r2SCAN run on ordered PbS0.5Se0.5, free-standing 2D crystal (remark: doubtful) finished: ionization energy = 4.55 eV